C2Cl4N3P (Cmcm), under 2 GPa by HSE06+D3(BJ) -> calculated lowest direct bandgap 4.704 eV